| crystal | symmetry | case | theory | remark | result |
|---|---|---|---|---|---|
| InGaZnO<sub>4</sub> | P2/m, monoclinic | (O<sub>i</sub> + Al<sub>Zn</sub>) complex, Ga and Zn ordered in rows, charge 0, spin 1/2, about C1 symmetry, nucleus: Al with 5 O at 1.79 to 1.87 Å, part of the defect, 1.79 Å from the atom with the most spin | HSE06 | this charge is never the stable one | aluminum-27 nuclear quadrupole coupling eQV_zz/h 9.79 MHz; EFG asymmetry parameter η 0.29; local spin population from Voronoi analysis -0.009 electrons; s-orbital spin population in the atom's PAW sphere -0.003 electrons; p contribution to the site's PAW-sphere spin magnetisation -0.005 electrons; d contribution to the site's PAW-sphere spin magnetisation -0.001 electrons |
| amorphous phase of Ta<sub>2</sub>O<sub>5</sub> | - | one H2 molecule, transition-state structure in the ring of 5 Ta and 5 O forming one cell's limiting constriction, whose centre lies 1.83 Å from the nearest atom of the undistorted network, shortest contact 2.14 Å from guest H to host O | r2SCAN+rVV10 | a learned potential made the glass | highest harmonic vibrational wavenumber of the guest in the rigid glass 4310 cm-1; 2nd highest harmonic eigenfrequency of the guest with the glass immobilised 650 cm-1; 3rd highest harmonic vibrational wavenumber of the guest in the rigid glass 580 cm-1; 4th highest harmonic frequency of the guest (host atoms fixed) 540 cm-1; 5th highest harmonic frequency of the guest (host atoms fixed) 530 cm-1 |
| NiAl | Pm-3m, cubic | free-standing (110) slab, 3.04 nm thick,, 15 atomic planes, ordered array of 8.6 O adatoms per nm² on the upper surface, at 300 K, current flow in the [1-10] direction | PBEsol on rescaled r2SCAN geometries | not checked against measurements | ballistic Landauer conductance per unit width at μ − E<sub>F</sub> = -0.2 eV 22.5 G₀/nm; ballistic Landauer conductance per unit width at μ − E<sub>F</sub> = -0.1 eV 23.5 G₀/nm; ballistic Landauer conductance per unit width at μ − E<sub>F</sub> = +0.1 eV 24.5 G₀/nm; ballistic Landauer conductance per unit width at μ − E<sub>F</sub> = +0.2 eV 25.4 G₀/nm |
| the reaction Al(hfac)(CH3)* → Al(hfac)* + CH3* on Cu(111) | - | hfac: hexafluoroacetylacetonate | optB88-vdW//rev-vdW-DF2 | this method puts whole depositions too far uphill | surface reaction energy ΔE, each adsorbate in its own cell 0.89 eV |
| the reaction 3 Ir(acac)3(g) + 5/3 Si3H8(g) → Ir3Si5(s) + 9/2 CH3CHCH2(g) + 9 CH2CO(g) + 9/2 C2H4(g) + 9/2 CO2(g) + 20/3 H2(g) | - | acac: acetylacetonate | optB88-vdW//rev-vdW-DF2 | this method missed its lab check, putting depositions too far uphill | E<sub>elec</sub>(products) − E<sub>elec</sub>(reactants) 9.93 eV; Δ<sub>r</sub>G at 200 °C, p<sub>i</sub> = 1 bar for every gas -10.07 eV; Δ<sub>r</sub>G at 300 °C, p<sub>i</sub> = 1 bar for every gas -13.79 eV; Δ<sub>r</sub>G at 400 °C, p<sub>i</sub> = 1 bar for every gas -17.48 eV |
| 3C-SiC | F-43m, cubic | S<sub>C</sub> defect, ground-state structure at each charge state q | r²SCAN | not checked against measurements | one third of the trace of the isotropic elastic dipole tensor, Tr(P)/3, in the +2 charge state with the Fermi energy at the valence-band edge (positive if the defect expands the lattice) 13.9 eV |
| amorphous In-Ga-Zn oxide (In:Ga:Zn = 5:1:3) | - | Zn atom (bonded to 4 O at 1.97 to 2.06 Å), defect-free, quenched sample 3 | r²SCAN | such values missed their lab check; a learned potential made the glass | ⁶⁷Zn quadrupole coupling constant (C_Q) 11.2 MHz; EFG asymmetry parameter η 0.49 |
| amorphous Si4O5N2 | - | one CH4 molecule, at one cell's bottleneck, in a ring of 6 Si, 3 N and 3 O atoms, centred 1.97 Å from the nearest atom of the undisturbed glass, closest contact H to O 1.89 Å, at the transition state | r2SCAN+rVV10 | a learned potential made the glass | 7th highest harmonic frequency of the guest (host atoms fixed) 1370 cm-1; 8th highest harmonic frequency of the guest (host atoms fixed) 1340 cm-1; 9th highest harmonic frequency of the guest (host atoms fixed) 1330 cm-1; 10th highest harmonic frequency of the guest (host atoms fixed) 560 cm-1; 11th highest harmonic frequency of the guest (host atoms fixed) 450 cm-1; 12th highest harmonic frequency of the guest (host atoms fixed) 440 cm-1 |
| Si0.5Ge0.5(100)-(2×1), with one H on each dimer atom | - | etch step (*Ge)(*GeH)(*Si)SiH + H2O2(g) → (*Ge)(*Si)SiH(OH) + *GeH(OH) (H2O2 breaking the Si-Ge dimer bond), at a site where one Si atom starts bonded to H at 1.49, Si at 2.36, Ge at 2.40, Ge at 2.45 Å, 1.22 nm² cell | r2SCAN+rVV10 | one random arrangement of the alloy | d_Si-O (new bond, product) 1.63 Å; d_Ge-O (new bond, product) 1.83 Å |
| gas-phase dissociative electron attachment e⁻ + AlMe2(CH2SiMe3) → AlMe(CH2SiMe3) + CH3⁻ | - | - | r2SCAN-D4//ωB97X-D3(BJ) | not checked against measurements | thermochemical reaction threshold ΔE(0 K) 3.40 eV |
| Te-site Hf in free-standing 2H-MoTe<sub>2</sub> single layer | - | - | dielectric-dependent range-separated hybrid r2SCAN | the defect holds the carrier little better than the perfect sheet does; the same atoms are lower as another defect; such values missed their lab check | (0/-1) acceptor level above the valence band 1.70 eV; (0/-1) acceptor level below the conduction band 0.20 eV; ε(0/-1) − E<sub>vac</sub> -3.70 eV |
| Ag solute at the (10-12)[1-210] symmetrical tilt grain boundary in hcp Ru | - | solute concentration at the boundary of 1 atom/0.69 nm² | RPBE | only its sign in r2SCAN was checked against measurements | Δ(2γ_int) per solute atom in the Rice-Wang model, solute in the as-cleaved position (negative = embrittling) -0.40 eV |
| CaNi<sub>12</sub>B<sub>6</sub> | R-3m, rhombohedral | DFT-r2SCAN optimised crystal structure | LAK + Boltzmann transport with a constant mean free path | the same calculation in r2SCAN missed its lab check | ordinary low-field Hall coefficient R<sub>H</sub> for B ∥ a at 295 K (negative for electrons) -1.02 ×10⁻¹⁰ m³/C; R<sub>H</sub> (ordinary, B → 0, B ∥ c, T = 295 K, negative if electron-like) 0.380 ×10⁻¹⁰ m³/C; ordinary R<sub>H</sub> at 295 K (low-field limit, directional average, negative if electron-like) -0.552 ×10⁻¹⁰ m³/C |
| dried a-SiO<sub>2</sub> slab with a free OH coverage of 1.4 nm⁻² and strained Si exposed at the surface | - | Ru atom (bonded to H and 10 C) of intact adsorbed (2,4-dimethylpentadienyl)(ethylcyclopentadienyl)ruthenium, surface concentration Γ = 0.69 nm⁻² | HSE06 ΔSCF on r2SCAN+rVV10 geometries | not checked against measurements; one small patch, and a learned potential made the glass; the surface is metastable, as it has a lower form; less sure for a transition metal in a compound | core-level Ru 3d5/2 binding-energy shift (relative to Ru bonded to 10 C in gaseous Ru(EtCp)(dmpd)) 2.04 eV |
| TiN(001)/HfO<sub>2</sub>(010)/TiN(001) heterostructure with HfO<sub>2</sub> in the monoclinic phase | - | added F atom (bonded to 2 Hf at 2.10 to 2.34 Å and 1 Ti at 2.17 Å; 2.1 Å into the monoclinic HfO2(010) from the electrode's outer plane) at F on O's site (2.1 Å into the monoclinic HfO2(010) from the electrode's outer plane) in a stack | LAK ΔSCF on r2SCAN geometries | atoms' shifts narrowly missed their lab check; one small model of the interface; the stack has a lower, rebuilt form; includes a wider rearrangement of the stack; atoms move off their sites; the oxide's binding energies are probably too high | XPS binding energy of F 1s with respect to the Fermi level, calibrated to a single experimental line 686.51 eV |
| amorphous Si3N4 with 4.3 NH2 and 4.3 NH per nm² | - | reaction N-[C6H12BO2]* + MoCl5 → N-MoCl4* + [C6H12BO2]Cl at a full inhibitor layer of pinacolborane (bound by HBpin + H* → BC6H12O2* + H2; 1.7 per nm²), 1.16 nm² cell | r2SCAN+rVV10 | one patch of a glass that a learned potential made; the slab has a lower form | transition-state B–Cl distance (reacting atoms) 1.87 Å; transition-state Mo–N distance (reacting atoms) 2.05 Å; transition-state B–N distance (reacting atoms) 1.95 Å; transition-state Mo–Cl distance (reacting atoms) 4.09 Å |
| the reaction Rh(CH2CHCH2)(CO)2* + H* → Rh(CO)2* + CH3CHCH2* on Si-terminated MnP-type RhSi(011) (axes b < a < c) | - | - | harmonic transition-state theory on r2SCAN+rVV10//rev-vdW-DF2 | the same calculation in rev-vdW-DF2 missed its lab check on barriers; only an estimate, as no saddle converged | log10 of the forward rate constant in s⁻¹ at 200 °C, per site at unit coverages 8.7; log10 of the forward rate constant in s⁻¹ at 300 °C, per site at unit coverages 9.5; log10 of the forward rate constant in s⁻¹ at 400 °C, per site at unit coverages 10.1; log₁₀(k_−1/s⁻¹), reverse step, per site with θ = 1 for each reacting adsorbate, T = 300 °C 5.4 |
| amorphous In-Ga-Zn oxide (In:Ga:Zn = 2:1:3) | - | O atom (bonded to 2 In and 2 Zn; 2.93 Å from the defect) at an O vacancy (charge 0; the missing O was bonded to 1 In, 1 Ga and 2 Zn; nearest metals Ga at 1.7 Å, In at 1.9 Å, Zn at 2.0 Å, Zn at 2.6 Å and Ga at 2.8 Å) | LAK on r2SCAN geometries | such values missed their lab check; a learned potential made the glass; it may ionize in a larger cell; the sign means little, as η is near 1 | ¹⁷O quadrupolar coupling constant C_Q -3.02 MHz |
| AlHI<sub>2</sub>(a) → AlI<sub>2</sub>(a) + H(a) on CoAl(110)-Al/Co | - | - | harmonic transition-state theory on r2SCAN+rVV10//rev-vdW-DF2 | the same calculation in rev-vdW-DF2 missed its lab check on barriers; a bond is so stretched that an adsorbate may be little more than its pieces; only an estimate, as no saddle converged; the slab's lower magnetic state isn't used | log₁₀(k_−1/s⁻¹), reverse step, per site with θ = 1 for each reacting adsorbate, T = 300 °C 4.0 |
| bixbyite Y<sub>2</sub>O<sub>3</sub> | - | (O<sub>i</sub> + H<sub>i</sub>) complex, in the q = -1 charge state | r²SCAN | such values missed their lab check | initial-state chemical shift of the O 1s binding energy with respect to the defect-free host, averaged over 2 atoms located 3.5 Å from the center of the defect -0.19 eV; initial-state O 1s core-level binding energy shift relative to the pristine crystal for an atom 3.6 Å from the defect center -0.25 eV |
| gas-phase reaction SnCl3(dmae) → SnCl3 + dmae | - | dmae: 2-dimethylaminoethoxo | a collision-limit estimate on CCSD(T)//PBE0-D3(BJ) | not checked against measurements | log10 of the upper limit to the high-pressure-limit rate constant (s⁻¹) at 200 °C -21.3; log10 of the upper limit to the high-pressure-limit rate constant (s⁻¹) at 300 °C -14.0; log10 of the upper limit to the high-pressure-limit rate constant (s⁻¹) at 400 °C -8.8 |
| an N dangling bond (backed by three Al) near the interface of Al2O3 on Al0.25Ga0.75N(0001) | - | 1.3 Å into the Al0.25Ga0.75N from interface 2, the N face, (000-1), of Al0.25Ga0.75N against Al2O3 | TASK | one site in one model; the same calculation in HSE06 failed its lab check on Si and SiC | (+1/0) charge transition level above the VBM of Al<sub>0.25</sub>Ga<sub>0.75</sub>N 0.08 eV; (0/-1) charge transition level above the VBM of Al<sub>0.25</sub>Ga<sub>0.75</sub>N 0.93 eV |
| rutile TiO<sub>2</sub> codoped with 1 La_Ti and 1 Ta_Ti per 8 f.u. | - | space group P1, lowest-energy configuration sampled, fully relaxed at zero pressure, a ≤ b in the parent rutile frame | GGA-PBEsol | not checked against measurements; the rutile cell is partly reconstructed; undoped rutile TiO2 comes out much too soft; includes local shifts around the defects | mean polar displacement Δ_Ti along a 0.104 Å; mean polar off-centring of titanium along the b axis 0.104 Å; mean polar displacement Δ_Ti along c 0.049 Å |
| substitutional yttrium at the Hf site in the 180° polarization domain wall lying on (010) in Pca2_1 HfO<sub>2</sub> | - | opposite tetragonal-mode signs in the two domains, no polar-layer offset (locally Pbca), q = -1, defect at nonpolar parent coordinates (0, 0, 0), 53 Å² of DW per defect | r2SCAN on r2SCAN+rVV10 geometries | not checked against measurements; uncorrected for its images' field, which can attract the wall | defect binding energy at the domain wall, where positive values favor binding 0.044 eV; abs(ΔE) between the two domains 0.002 eV |